Simulation summary

formula, space group, case, method, result
rhombohedral Mg4ZnS3Se2, R3m, "under biaxial strain of +1% in the (0001) plane, other dimensions fixed", r2SCAN, average distance from each atom to its closest neighbor 2.455 Å; shortest S–neighbor distance in the first coordination shell 2.344 Å; maximum first-shell bond length around sulfur 2.484 Å
rhombohedral ordered Sn0.5Ge0.125Si0.375, R3m, strained +6.75% in shear between [1-100] and [0001], r2SCAN, average distance from each atom to its closest neighbor 2.552 Å; shortest Sn–neighbor distance in the first coordination shell 2.600 Å; maximum first-shell bond length around tin 2.792 Å